Computed values

Q: What does B2GP-PLYP-D3(BJ)//ωB97X-D3(BJ) give for the AlCl2(AsH3) + Cl⁺ + 2e⁻ channel in the electron ionization of gas-phase AlCl3(AsH3) (remark: not checked against measurements)?
A: The minimum energy thermochemically required for the reaction at 0 K is 18.03 eV.

Q: What does r²SCAN+rVV10 give for the reaction PH3(g) → PH2* + H* (dissociative adsorption) at the two atoms of one dimer (bare Si and bare Si) on Si(001)-(2×1):Br surface, apart from the reacting sites (2.36 nm² surface cell) (remark: this method missed its lab check on barriers)?
A: The activation barrier relative to the adsorbed state is 0.65 eV, the transition-state energy relative to the separated reactants is -0.81 eV and the reverse activation energy is 1.68 eV.

Q: What does PBE0-D3(BJ)//ωB97X-D3(BJ) give for the MoCl$_3$I + Cl⁺ + 2e⁻ channel in the electron ionization of gas-phase MoCl$_4$I (remark: not checked against measurements)?
A: The minimum energy thermochemically required for the reaction at 0 K is 14.89 eV.

Task: estimate the ωB97X-D3(BJ) result for gaseous AlMe2(NH2)⁺ (doublet, cation of: amidodimethylaluminium).
Answer: Al(center)–C(ligand) distance 1.924 Å, Al–N interatomic distance 1.964 Å, θ(C–Al–C) 144 degrees and C–Al–N valence angle 108 degrees

Q: What does scalar-relativistic r²SCAN give for an isolated pair of neutral Na and Zr atoms (lowest electronic state found, relative to the separate atoms) (remark: not checked against measurements; r2SCAN's free Zr atom has a configuration that isn't the lowest in CCSD(T))?
A: The pair potential V(r) at r = 1.4 Å is 18.47 eV, the pair potential V(r) at r = 1.5 Å is 12.50 eV, the pair potential V(r) at r = 1.6 Å is 8.521 eV, the pair potential V(r) at r = 1.8 Å is 4.084 eV, the pair potential V(r) at r = 2 Å is 1.977 eV and the pair potential V(r) at r = 2.2 Å is 0.839 eV.

Q: What does ωB97M-V with measured sublimation enthalpies and rev-vdW-DF2's formation energy of the solid give for the reaction PtF6(g) + 5/2 SiH4(g) → PtSi(s) + 3/2 SiF4(g) + 5 H2(g) (remark: this method missed its lab check)?
A: The enthalpy of reaction at 298 K is -20.80 eV.

Task: estimate the LC-ωPBE-D3(BJ)/SMD//B3LYP-D4 with no outer waters result for the reaction of aqueous [Cu(H$_2$O)$_6$]2+ with I- to form [CuI(H$_2$O)$_4$]+ and 2 H$_2$O (remark: the same calculation in ωB97M-V/SMD missed its lab check; the method's mean absolute error on like measurements is 8.8 log units).
Answer: common logarithm of the equilibrium binding constant at 25 °C 8.9

Task: estimate the r²SCAN+rVV10 result for a shorted capacitor of wurtzite Al0.67Sc0.33N (0001) between Nb(110) electrodes (8 cation planes thick, ordered alloy with zigzag chains of the rarer cation, bcc Nb strained to fit the film, abrupt single-domain model, planes counted from the interface that the polarization points away from) (remark: not checked against measurements; the electrode is strained by up to 5.1%).
Answer: mean net Bader charge on the cations of cation layer 1 2.17 e, mean net Bader charge on the cations of cation layer 2 2.22 e, mean net Bader charge on the cations of cation layer 3 2.23 e, mean net Bader charge on the cations of cation layer 4 2.22 e, mean net Bader charge on the cations of cation layer 5 2.22 e and mean net Bader charge on the cations of cation layer 6 2.22 e